1. amorphous HfO2 with 6.7×10¹⁴ OH/cm², (cyclopentadienyl)tris(dimethylamido)hafnium adsorbed on a full inhibitor layer of 1-hexyne (bound by BuCCH + OH* → C6H9* + H2O; 5.0 per nm²), lateral cell area: 1.19 nm²: transition-state theory on r2SCAN+rVV10 (remark: not checked against measurements; one patch of a glass that a learned potential made; with estimated vibrations) Arrhenius activation energy of molecular desorption (250 °C) 0.70 eV, log10 of the prefactor of molecular desorption in s⁻¹ (250 °C) 19.1, log10 of the rate constant of molecular desorption in s⁻¹ (150 °C) 10.7, log10 of the rate constant of molecular desorption in s⁻¹ (250 °C) 12.3
2. clean copper (111) surface, tricarbonyl(trimethylenemethane)ruthenium adsorbed on a full inhibitor layer of butyl(dimethylamino)dimethylsilane (bound by SiMe2(nBu)(NMe2) → SiC8H20N* + ½ H2; 1.3 per nm²), less one molecule per cell,, lateral cell area: 1.48 nm²: r2SCAN+rVV10 (remark: not checked against measurements) molecular adsorption energy (negative if bound) -1.19 eV
3. Si0.5Ge0.5(100)-(2×1) slab with one H adsorbed on each atom of the surface dimers, SiH3Cl adsorbed, lateral cell area: 1.22 nm²: r2SCAN+rVV10 (remark: not checked against measurements; one random arrangement of the alloy) molecular adsorption energy (negative if bound) -0.27 eV
4. amorphous SiO2 with 4.1×10¹⁴ OH/cm², tricarbonyl(trimethylenemethane)ruthenium adsorbed on a full inhibitor layer of (dimethylamino)dimethyl(3,3,3-trifluoropropyl)silane (bound by SiMe2(C2H4CF3)(NMe2) + H* → SiC5H10F3* + C2H7N; 2.1 per nm²), lateral cell area: 1.45 nm²: transition-state theory on ωB97M-V//r2SCAN+rVV10 (remark: not checked against measurements; one patch of a glass that a learned potential made; the slab has a lower form; with estimated vibrations) Arrhenius activation energy of molecular desorption (250 °C) 0.54 eV, log10 of the rate constant of molecular desorption in s⁻¹ (150 °C) 11.2, log10 of the rate constant of molecular desorption in s⁻¹ (250 °C) 12.4
5. model native oxide of Mo: a-MoO3, 4.1 OH nm⁻², reaction MoCl5 → MoCl4* + Cl* at a full inhibitor layer of bis(dimethylamino)dimethylsilane (bound by SiMe2(NMe2)2 + H* → SiC4H12N* + C2H7N; 2.0 per nm²), lateral cell area: 1.46 nm²: HSE06-D3(BJ)//r2SCAN+rVV10 (remark: not checked against measurements; an unconfirmed saddle; its electronic state is in doubt; one patch of a glass that a learned potential made) transition-state energy (relative to the separated reactants) -0.46 eV, shift of the transition-state energy by the inhibitor (inhibited less uninhibited surface, each at its best site) -0.03 eV
6. bare W(110), reaction C6H6N* + NH3 → aniline + NH2* at a full inhibitor layer of aniline (bound by aniline → C6H6N* + ½ H2; 2.7 per nm²), 1.48 nm² cell, gas at 10 Pa: transition-state theory on rev-vdW-DF2//r2SCAN+rVV10 (remark: r2SCAN+rVV10 missed its lab check on layers' densities and losses; includes a rearrangement of the surface) Arrhenius activation energy of the reaction from the adsorbed state (250 °C) 0.59 eV, log10 of the rate constant of the reaction from the adsorbed state in s⁻¹ (250 °C) 7.0
7. Si(100)-(2×1), with one H on each dimer atom, carrying the product of MoOCl4 → MoOCl3* + Cl* (opening one of the surface's Si-Si bonds), reaction MoCl3(μ-O)* + H2 → MoHCl2(μ-O)* + HCl, in-plane cell area 1.18 nm², pressure of the gas 10 Pa: transition-state theory on HSE06-D3(BJ)//r2SCAN+rVV10 (remark: not checked against measurements; other bonds change too; the precursor's own reaction is doubtful) Arrhenius activation energy of desorption of the gaseous product (250 °C) 0.27 eV, log10 of the rate constant of desorption of the gaseous product in s⁻¹ (250 °C) 12.0
8. clean (100) surface of TiN, tricarbonyl(cycloheptatriene)molybdenum adsorbed on a full inhibitor layer of pyridine (bound by pyridine → C5H4N* + ½ H2; 4.5 per nm²), less one molecule per cell,, in-plane cell area 1.78 nm², pressure of the gas 10 Pa: transition-state theory on rev-vdW-DF2//r2SCAN+rVV10 (remark: not checked against measurements; its electronic state is in doubt; with estimated vibrations) log10 of the equilibrium fractional coverage by the intact molecule, ignoring reactions (250 °C) -10.0
9. clean cobalt (0001) surface, reaction Ru(acac)2(CO)2 → C12H13O6Ru* + H* (by C-H scission; Ru(acac)2(CO)2 = bis(acetylacetonato)dicarbonylruthenium), lateral cell area: 1.47 nm²: optB88-vdW//r2SCAN+rVV10 (remark: not checked against measurements) reaction energy (from the separated reactants to the adsorbed products, with the surface annealed) -2.04 eV
10. clean ruthenium (0001) surface, reaction [C4H9S]* + TaCl5 → Cl* + [C4H9S]TaCl4 at a full inhibitor layer of butanethiol (bound by BuSH → C4H9S* + ½ H2; 5.7 per nm²), in-plane cell area 1.57 nm², pressure of the gas 10 Pa: transition-state theory on rev-vdW-DF2//r2SCAN+rVV10 (remark: not checked against measurements; from a constrained structure, not a true saddle; the top may be a constrained point on the way into the layer; with estimated vibrations) log10 of the net rate per site in s⁻¹, ignoring competing reactions (250 °C) -19.8, log10 of the net rate per site in s⁻¹, ignoring competing reactions (400 °C) -15.7, log10 of the net rate per site in s⁻¹, ignoring competing reactions (550 °C) -13.0
11. clean (110) surface of NiAl, MoO2Cl2 adsorbed on a full inhibitor layer of butanethiol (bound by BuSH → C4H9S* + ½ H2; 6.5 per nm²), less one molecule per cell,, lateral cell area: 0.92 nm²: rev-vdW-DF2//r2SCAN+rVV10 (remark: not checked against measurements; it binds more strongly between the inhibitors; the adsorbed precursor is ionized, so this holds only at about one per cell; the reference layer relaxed to a lower form) molecular adsorption energy (negative if bound) -0.75 eV
12. Si3N4 (amorphous, 4.3 F and 4.3 NH per nm² of surface), reaction N-H* + Ru(EtCp)2 → N-Ru(EtCp)* + EtCpH (Ru(EtCp)2 = bis(ethylcyclopentadienyl)ruthenium), lateral cell area: 1.16 nm²: ωB97M-V//r2SCAN+rVV10 (remark: not checked against measurements; its edge-sharing tetrahedra may be unusually reactive; one patch of a glass that a learned potential made; the slab has a lower form) reaction energy (from the separated reactants to the adsorbed products) 0.75 eV, reaction energy (from the separated reactants to the separated products) 2.48 eV, desorption energy of the gaseous product 1.73 eV
13. clean molybdenum (110) surface, reaction Mo(MeCp)(CO)2(NO) → O* + C8H7MoNO2* (Mo(MeCp)(CO)2(NO) = dicarbonyl(methylcyclopentadienyl)(nitrosyl)molybdenum) at a full inhibitor layer of aniline (bound by aniline → C6H6N* + ½ H2; 2.6 per nm²), in-plane cell area 1.54 nm², pressure of the gas 10 Pa: transition-state theory on r2SCAN+rVV10 (remark: not checked against measurements; a spectator ligand has slipped on or left its metal; other bonds change too; the inhibitors move aside, over an unknown barrier; with estimated vibrations) log10 of the reverse rate constant in s⁻¹ (250 °C) 1.2
14. amorphous WO3 with 4.1 OH per nm² (a model of tungsten's native oxide), reaction O-H* + MoCl5 → O-MoCl4* + HCl at a full inhibitor layer of acetic acid (bound by AcOH + OH* → C2H3O2* + H2O; 3.4 per nm²), less one molecule per cell,, 1.46 nm² cell: r2SCAN+rVV10 (remark: an unconfirmed saddle; may be too low, as electrons probably enter the slab's coarsely sampled conduction band; one patch of a glass that a learned potential made) reacting H-Cl distance at the transition state 1.32 Å, reacting Mo-O distance at the transition state 2.01 Å, reacting O-H distance at the transition state 1.76 Å, reacting Mo-Cl distance at the transition state 2.71 Å
15. clean platinum (111) surface, H2 adsorbed on a full inhibitor layer of butanethiol (bound by BuSH → C4H9S* + ½ H2; 5.4 per nm²), lateral cell area: 1.67 nm²: r2SCAN+rVV10 (remark: this method missed its lab check on layers' densities and losses; the reference surface relaxed to a lower form) molecular adsorption energy (negative if bound) -0.03 eV
16. amorphous InGaZnO4 with 6.9×10¹⁴ OH/cm², reaction O-H* + RuCp2 → O-Ru(C5H5)* + CpH (RuCp2 = bis(cyclopentadienyl)ruthenium), lateral cell area: 1.16 nm²: r2SCAN+rVV10 (remark: this method missed its lab check on barriers; one patch of a glass that a learned potential made; the slab has a lower form) activation barrier (from the adsorbed state) 1.94 eV, transition-state energy (relative to the separated reactants) 0.92 eV